Calculated properties

We ran r2SCAN+rVV10 on the reaction O-H* + Hf(OiPr)4 → O-Hf(OiPr)3* + iPrOH (Hf(OiPr)4 = tetraisopropoxohafnium) at a full inhibitor layer of bis(dimethylamino)dimethylsilane (bound by SiMe2(NMe2)2 + H* → SiC4H12N* + C2H7N; 1.7 per nm²) on amorphous HfO2 with 6.7 OH/nm² (1.19 nm² cell) (remark: a surface atom is drawn up, over an unknown barrier; one patch of a glass that a learned potential made) and found that its q_Bader of the reacting H atom at the transition state is 0.62 e and its q_Bader of the reacting Hf atom at the transition state is 2.69 e.

When the reaction HfCl4 → HfCl3* + Cl* at a full inhibitor layer of pyridine (bound by pyridine → pyridine*; 1.9 per nm²) on OH-terminated disordered RuO2 layer on Ru(0001) at 3.8 OH/nm², modelling native ruthenium oxide (1.57 nm² cell, gas at 10 Pa) is calculated with transition-state theory on optB88-vdW//r2SCAN+rVV10 (remark: not checked against measurements; an upper limit; its electronic state is in doubt; one patch of a glass that a learned potential made; the reference layer relaxed to a lower form; with estimated vibrations), the log10 of net reaction events per site per second at 150 °C, disregarding competing reactions is 4.2, the log10 of net reaction events per site per second at 250 °C, disregarding competing reactions is 4.1 and the log10 of net reaction events per site per second at 350 °C, disregarding competing reactions is 4.1.

When the reaction Ru(EtCp)2 → C14H17Ru* + H* (by C-H scission, on the surface's metal atoms; Ru(EtCp)2 = bis(ethylcyclopentadienyl)ruthenium) at a full inhibitor layer of (dimethylamino)trimethylsilane (bound by SiMe3(NMe2) → SiC3H9* + C2H6N*; 1.2 per nm²) on W(110), with half a layer of O in threefold hollows (2×1) (1.70 nm² cell) is calculated with rev-vdW-DF2//r2SCAN+rVV10 (remark: not checked against measurements), the apparent activation energy relative to the separated reactants is 0.61 eV, the activation energy from the adsorbed state is 1.55 eV, the increase in TS energy caused by the inhibitor, relative to the uninhibited surface, each at its best site is 0.87 eV and the reaction energy to the adsorbed products, relative to the separated reactants is -0.07 eV.

We ran transition-state theory on r2SCAN+rVV10 on the reaction O-H* + Ru(EtCp)2 → O-Ru(EtCp)* + EtCpH (Ru(EtCp)2 = bis(ethylcyclopentadienyl)ruthenium) at a full inhibitor layer of butanethiol (bound by BuSH + OH* → C4H9S* + H2O; 4.1 per nm²), less one molecule per cell, on amorphous MoO3 with 4.1 OH per nm² (a model of molybdenum's native oxide) (1.46 nm² cell, gas at 10 Pa) (remark: not checked against measurements; a spectator ligand has slipped on or left its metal; from a constrained structure, not a true saddle; its electronic state is in doubt; one patch of a glass that a learned potential made; other bonds change too; with estimated vibrations) and found that its common logarithm of the rate coefficient for the reverse process (per second) at 250 °C is 9.8.

When the initial uptake of RuO4 with no inhibitor on bare Ru(0001) versus 4H-SiC(0001), with one H on each top Si atom (precursor at 10 Pa) is calculated with transition-state theory on rev-vdW-DF2//r2SCAN+rVV10 (no better than guessing on published processes) (remark: this method missed its lab check on sticking probabilities; first steps on ideal surfaces, not a film's selectivity; this approach missed its lab check on selectivity; uptake on Ru(0001) may be too high), the log₁₀ of the Ru(0001)-to-H-terminated SiC uptake rate ratio at 150 °C is 6.0, the log₁₀ of the Ru(0001)-to-H-terminated SiC uptake rate ratio at 250 °C is 5.4 and the log₁₀ of the Ru(0001)-to-H-terminated SiC uptake rate ratio at 350 °C is 4.9.

When the reaction HfCl4 → HfCl3* + Cl* at a full inhibitor layer of butanethiol (bound by BuSH → C4H9S* + ½ H2; 5.7 per nm²), less one molecule per cell, on Ru(0001), with a quarter layer of O in hcp hollows (2×2) (1.76 nm² cell) is calculated with optB88-vdW//r2SCAN+rVV10 (remark: not checked against measurements; from a constrained structure, not a true saddle; the inhibitors move aside, over an unknown barrier; the reference layer relaxed to a lower form; the top may be a constrained point on the way into the layer), the apparent activation energy relative to the separated reactants is 0.31 eV and the increase in TS energy caused by the inhibitor, relative to the uninhibited surface, each at its best site is 2.22 eV.

We ran transition-state theory on optB88-vdW//r2SCAN+rVV10 on the reaction C4H9S* + H2O → BuSH + OH* at a full inhibitor layer of butanethiol (bound by BuSH → C4H9S* + H*; 5.1 per nm²) on bare C54 TiSi2(001) surface (1.57 nm² cell, gas at 10 Pa) (remark: r2SCAN+rVV10 missed its lab check on layers' densities and losses; a higher saddle may lie on the way; the loss may only thin the layer; the slab has a lower form) and found that its log10 of net reaction events per site per second at 150 °C, disregarding competing reactions is -2.2, its log10 of net reaction events per site per second at 250 °C, disregarding competing reactions is -1.1, its log10 of net reaction events per site per second at 350 °C, disregarding competing reactions is -0.7 and its log10 of net reaction events per site per second at 450 °C, disregarding competing reactions is -0.5.

We ran rev-vdW-DF2//r2SCAN+rVV10 on the reaction O-H* + Mn(EtCp)2 → O-Mn(EtCp)* + EtCpH (Mn(EtCp)2 = bis(ethylcyclopentadienyl)manganese) on methylated amorphous SiO2 as a model for SiOCH, with 2.8 Si–CH3 nm⁻² and 1.4 OH nm⁻² (1.45 nm² cell) (remark: r2SCAN+rVV10 missed its lab check on barriers; one patch of a glass that a learned potential made; the gas's spin state is unsure; the slab may have a lower form) and found that its apparent activation energy relative to the separated reactants is -0.57 eV.

When (cyclopentadienyl)indium adsorbed on a full inhibitor layer of aniline (bound by aniline → C6H6N* + ½ H2; 2.6 per nm²), less one molecule per cell, on bare Mo(110) (1.54 nm² cell) is calculated with transition-state theory on r2SCAN+rVV10 (remark: not checked against measurements; with estimated vibrations), the Arrhenius activation energy Ea,des for desorption of the intact molecule, T = 250 °C is 1.93 eV, the log10 of the frequency factor for molecular desorption in s⁻¹ at 250 °C is 17.5, the decadic logarithm of the molecular desorption rate constant in s⁻¹ at 150 °C is -5.5, the decadic logarithm of the molecular desorption rate constant in s⁻¹ at 250 °C is -1.1 and the decadic logarithm of the molecular desorption rate constant in s⁻¹ at 350 °C is 1.9.

When the reaction Cu(hfac)2 → Cu(hfac)* + hfac* (Cu(hfac)2 = bis(hexafluoroacetylacetonato)copper) at a full inhibitor layer of aniline (bound by aniline → C6H6N* + ½ H2; 5.4 per nm²), less one molecule per cell, on pristine Cu(111) (1.48 nm² cell, gas at 10 Pa) is calculated with transition-state theory on optB88-vdW//r2SCAN+rVV10 (remark: not checked against measurements; a lower path may exist; crowded by its periodic images; from a constrained structure, not a true saddle; other bonds change too; with estimated vibrations), the common logarithm of the forward reaction rate coefficient (per second, from the adsorbed state) at 250 °C is -36.1.

When the reaction N-H* + MoO2Cl2 → N-MoO2Cl* + HCl on θ-TaN(0001) with a complete NH layer occupying the sites of the next N layer (0.89 nm² cell, gas at 10 Pa) is calculated with transition-state theory on r2SCAN+rVV10 (remark: this method missed its lab check on sticking probabilities; a structure isn't fully relaxed; its electronic state is in doubt; with estimated vibrations), the common logarithm of the rate coefficient for the reverse process (per second) at 250 °C is -1.5.

We ran r2SCAN+rVV10 on trimethylgallium adsorbed on a full inhibitor layer of aniline (bound by aniline → C6H6N* + ½ H2; 4.5 per nm²) on TiN (100), bare (1.78 nm² cell) and found that its shortest gallium–carbon distance, from the molecule to an inhibitor is 2.86 angstrom, its Δz of the precursor's Ga from the undisturbed layer's top heavy atom, positive above it is 2.3 angstrom and its net Bader charge on the adsorbed molecule is -0.03 e.

We ran transition-state theory on r2SCAN+rVV10 on the reaction C4H10O3P* + H2O → BuPO3H2 + OH* at a full inhibitor layer of butylphosphonic acid (bound by BuPO3H2 + OH* → PC4H10O3* + H2O; 5.4 per nm²) on amorphous Al2O3 with 7.2 OH/nm² (1.11 nm² cell, gas at 10 Pa) (remark: this method missed its lab check on layers' densities and losses; an upper limit; one patch of a glass that a learned potential made; the reference surface relaxed to a lower form; the slab has a lower form) and found that its Arrhenius parameter Ea for the rate constant from the adsorbed state at 250 °C is 0.91 eV, its log10 of the prefactor of the reaction from the adsorbed state in s⁻¹ at 250 °C is 11.2, its common logarithm of the forward reaction rate coefficient (per second, from the adsorbed state) at 250 °C is 2.5 and its log10 of the reactive uptake coefficient at 250 °C is -10.7.

We ran HSE06-D3(BJ)//r2SCAN+rVV10 on the reaction Si-H* + RuCp2 → Si-Ru(C5H5)* + CpH (RuCp2 = bis(cyclopentadienyl)ruthenium) on H-terminated Si(110) (one H per top-layer Si atom) (1.25 nm² cell) (remark: not checked against measurements; the gaseous product is hardly bound there) and found that its reaction energy to the adsorbed products, relative to the separated reactants is 1.63 eV.

When tetrakis(dimethylamido)molybdenum adsorbed on a-WO3 with 4.1 OH/nm² (W native oxide model) (1.46 nm² cell) is calculated with transition-state theory on r2SCAN+rVV10 (remark: not checked against measurements; one patch of a glass that a learned potential made), the Arrhenius activation energy Ea,des for desorption of the intact molecule, T = 250 °C is 1.86 eV, the log10 of the frequency factor for molecular desorption in s⁻¹ at 250 °C is 21.2, the decadic logarithm of the molecular desorption rate constant in s⁻¹ at 150 °C is -1.0, the decadic logarithm of the molecular desorption rate constant in s⁻¹ at 250 °C is 3.3, the decadic logarithm of the molecular desorption rate constant in s⁻¹ at 350 °C is 6.1 and the decadic logarithm of the molecular desorption rate constant in s⁻¹ at 450 °C is 8.2.

We ran rev-vdW-DF2//r2SCAN+rVV10 on the reaction Ru(dmbd)(CO)2* + H2 → Ru(dmbd)(CO)(H2)* + CO on hydroxylated monoclinic ZrO2(-111), with 4.5 bridging OH per nm², carrying the product of Ru(dmbd)(CO)3 → Ru(dmbd)(CO)2* + CO (1.33 nm² cell) (remark: not checked against measurements) and found that its activation energy from the adsorbed state is 1.77 eV, its apparent activation energy relative to the separated reactants is 1.61 eV, its reaction energy to the adsorbed products, relative to the separated reactants is 1.30 eV, its net reaction energy with reactants and products at infinite separation is 1.37 eV and its ΔE_des (gaseous product) is 0.07 eV.

When the reaction Ru(dmpd)* + H2 → RuH* + Hdmpd on Cu2O(100) with 5.6 bridging OH per nm² (a model of copper's native oxide), carrying the product of O-H* + Ru(dmpd)2 → O-Ru(dmpd)* + Hdmpd (1.43 nm² cell) is calculated with r2SCAN+rVV10 (remark: not checked against measurements; a spin crossing wasn't calculated; the precursor's own reaction is doubtful; the reference surface relaxed to a lower form), the apparent activation energy relative to the separated reactants is -0.06 eV.

We ran transition-state theory on ωB97M-V//r2SCAN+rVV10 on the reaction Ru(dmbd)(CO)3 → Ru(dmbd)(CO)2* + CO (Ru(dmbd)(CO)3 = tricarbonyl(2,3-dimethylbutadiene)ruthenium) on amorphous Si2N2O surface terminated with 1.7 NH2, 3.4 OH and 3.4 NH groups per nm² (1.18 nm² cell, gas at 10 Pa) (remark: r2SCAN+rVV10 missed its lab check on sticking probabilities; its edge-sharing tetrahedra may be unusually reactive; one patch of a glass that a learned potential made; the slab has a lower form) and found that its log10 of net reaction events per site per second at 150 °C, disregarding competing reactions is -12.6, its log10 of net reaction events per site per second at 250 °C, disregarding competing reactions is -10.5, its log10 of net reaction events per site per second at 350 °C, disregarding competing reactions is -9.1 and its log10 of net reaction events per site per second at 450 °C, disregarding competing reactions is -8.0.

When the reaction Ru(EtCp)2 → C14H17Ru* + H* (by C-H scission; Ru(EtCp)2 = bis(ethylcyclopentadienyl)ruthenium) at a full inhibitor layer of aniline (bound by aniline → C6H6N* + ½ H2; 3.0 per nm²) on bare Rh(111) (0.99 nm² cell) is calculated with r2SCAN+rVV10 (remark: not checked against measurements; r2SCAN+rVV10's magnetism here may be an artefact), the apparent activation energy relative to the separated reactants is 0.74 eV, the increase in TS energy caused by the inhibitor, relative to the uninhibited surface, each at its best site is 2.60 eV and the reaction energy to the adsorbed products, relative to the separated reactants is 0.49 eV.

We ran transition-state theory on rev-vdW-DF2//r2SCAN+rVV10 on the reaction Ge-H* + SiCl4 → Ge-Cl* + SiHCl3 on Ge(100)-(2×1), with one H on each dimer atom (1.28 nm² cell, gas at 10 Pa) (remark: this method missed its lab check on sticking probabilities) and found that its log10 of net reaction events per site per second at 150 °C, disregarding competing reactions is -12.8, its log10 of net reaction events per site per second at 250 °C, disregarding competing reactions is -10.2, its log10 of net reaction events per site per second at 350 °C, disregarding competing reactions is -8.5 and its log10 of net reaction events per site per second at 450 °C, disregarding competing reactions is -7.2.

When the reaction O-[C3H9Si]* + MoO2Cl2 → O-MoOCl2(O[C3H9Si])* at a full inhibitor layer of (dimethylamino)trimethylsilane (bound by SiMe3(NMe2) + H* → SiC3H9* + C2H7N; 2.8 per nm²), less one molecule per cell, on hydroxylated w-ZnO(0001) with 5.6 bridging OH nm⁻² (1.44 nm² cell) is calculated with rev-vdW-DF2//r2SCAN+rVV10 (remark: not checked against measurements; other bonds change too; the polar slab has an unscreened field), the reaction energy to the adsorbed products, relative to the separated reactants is -1.46 eV.

We ran transition-state theory on r2SCAN+rVV10 on the reaction O-H* + Hf(NMe2)4 → O-Hf(NMe2)3* + HNMe2 (Hf(NMe2)4 = tetrakis(dimethylamido)hafnium) on hydroxylated hexagonal La2O3(0001), with 10.0 OH per nm² (1.20 nm² cell, gas at 10 Pa) (remark: this method missed its lab check on sticking probabilities; a lower path may exist; includes a rearrangement of the surface; other bonds change too; the slab has a lower form; the surface has many forms, and lower ones may exist) and found that its log10 of net reaction events per site per second at 150 °C, disregarding competing reactions is 4.1, its log10 of net reaction events per site per second at 250 °C, disregarding competing reactions is 4.1, its log10 of net reaction events per site per second at 350 °C, disregarding competing reactions is 4.0 and its log10 of net reaction events per site per second at 450 °C, disregarding competing reactions is 3.8.

We ran transition-state theory on optB88-vdW//r2SCAN+rVV10 on H2 adsorbed on amorphous TiO2 with 4.1 OH per nm², carrying the product of O-H* + Ru(acac)3 → O-Ru(acac)2* + Hacac (1.46 nm² cell, gas at 10 Pa) (remark: not checked against measurements; one patch of a glass that a learned potential made; the precursor's own reaction is doubtful) and found that its lg θeq for molecular adsorption at 250 °C, with no reactions considered is -8.4.

When the reaction SiH3Cl → SiH3* + Cl* (opening one of the surface's Si-Ge bonds) on Si0.5Ge0.5(100)-(2×1), with one Cl on each dimer atom (1.22 nm² cell) is calculated with HSE06-D3(BJ)//r2SCAN+rVV10 (remark: r2SCAN+rVV10 missed its lab check on barriers; a lower path may exist; one random arrangement of the alloy), the activation energy from the adsorbed state is 2.33 eV and the apparent activation energy relative to the separated reactants is 2.07 eV.